Na3NbSe4(001) slab [I-43m], film 14.7 angstroms in thickness / HSE06 / avg. NN distance rNN: 2.639 angstrom / slab thickness between the outermost nuclei: 14.16 angstrom / shortest interatomic distance: 2.389 angstrom
NaCu4S4 [P-3m1], (11-20) surface, 3.8 Å film / r2SCAN / avg. NN distance rNN: 2.194 angstrom / slab thickness between the outermost nuclei: 4.098 angstrom / shortest interatomic distance: 2.048 angstrom